Simulation summary

According to LDA, InAlO3 in R3c has a lattice constant a of 5.110 Å, a lattice constant c of 13.21 Å, a density of 6.332 g/cm³, a mean distance to the nearest neighbour of 1.920 Å and a mean distance from In to its 6 nearest neighbours of 2.178 Å. According to PBEsol, Hf2TiVO8 in P-1 has a volume of 11.2 Å³/atom. According to PET-MAD-S 1.6 (machine-learned potential), TaNb3N4 in Imm2 has a formation energy of -1.32 eV/atom. According to PBEsol, the neutral O vacancy (V_O) (2-fold site) in BaPbSn2O6 in Amm2 (30-atom supercell) has a calculated widest gap near the Fermi level of 0.459 eV and a calculated gap between filled and empty levels of 0.000 eV.